First-principles data

formula & symmetry & case & functional & calculated smallest direct gap [eV] & experimental value \\
\hline
InGaSSe & R3m & (0001)-plane biaxial strain: +1.6% & PBEsol+D3(BJ) & 0.412 & - \\
MgGa$_{2}$SnN$_{4}$ & Pmm2 & - & HSE12 & 2.101 & - \\
MgZrO$_{3}$ & P4mm & - & DFT (LDA) & 2.624 & - \\
Te & P21 & - & HSE06+D3(BJ) & 0.597 & Te (hexagonal, P3121): band gap = 0.33 eV \\
Ba$_{3}$SrGe$_{2}$O$_{6}$ & P-3m1 & - & B1WC & 3.286 & - \\
Sr3HfSnO7 & I4mm & on the lattice of Ca3HfSnO7 & evGW0@r2SCAN & 6.240 & - \\
BaAgNaSe$_{2}$ & Cmme & - & DFT-r2SCAN & 1.631 & - \\
InGa3Al4Se8 & P3m1 & - & rev-vdW-DF2 & 1.049 & - \\